Computed values

When GaAl3SbAs3 (#38) is calculated with r2SCAN+D3(BJ) (remark: doubtful: it includes the strain energy of another functional's geometry), the enthalpy of mixing ΔH_mix from the Amm2 end members GaAl3As4 and GaAl3Sb4 is 44.23 meV atom⁻¹.